We ran r2SCAN on W on Os's site in Os [P63/mmc] and found that its Bader charge on W is 1.08 e, its W site moment, m(W) is 0.0 μB, its relaxation volume ΔV_rel is 1.7 Å³ and its nearest W–Os separation is 2.68 Å. When the aqueous cleavage of the Al-O bond of [Al(OH)3-OSi(OH)3]⁻ (a cluster model of a silicate of Al) by F⁻ (3 extra explicit H2O, [etchant] = 1 M, incoming ligand coordinates to the metal first) is calculated with PBE0-D3(BJ)/SMD//B3LYP-D4 (remark: this method missed its lab check; continuum solvation is poor at so high a charge; includes the metal's uptake of water; the metal may hold too few waters; forms with a further bridge, which can be much lower, were left out), the relative Gibbs energy of the pre-reactive complex (25 °C, separated reactants as zero) is 16.4 kJ/mol, the Gibbs free energy of the first transition state (Al-F bond formation) relative to the separated reactants at 25 °C is 39.2 kJ/mol, the ΔG(separated reactants → intermediate) at 25 °C, with the bond still intact and a new ligand other than water on the metal is 19.3 kJ/mol, the Gibbs energy of the Al–O cleavage transition state (TS2) at 25 °C measured from the reactants at infinite separation is 52.2 kJ/mol and the free energy of the product complex with respect to the isolated reactants at 25 °C is 31.1 kJ/mol. When H₂* dissociation to 2 H* on Ru(0001) pre-covered with 13.8 H atoms/nm² (lateral cell area: 1.02 nm²) is calculated with optB88-vdW//rev-vdW-DF2 (remark: not checked against measurements), the reaction energy at infinite separation of the adsorbed species is -0.74 eV. We ran PBEsol on HSE06 geometries on a La-on-Hf substitution complexed with H at an interstitial site in baddeleyite-type HfO₂ (charge +1, spin 1/2, about C1 symmetry, nucleus: Hf with 7 O at 2.03 to 2.23 Å, 3.1 Å from the atom with the most spin) and found that its Voronoi spin population of the atom is -0.003 electrons.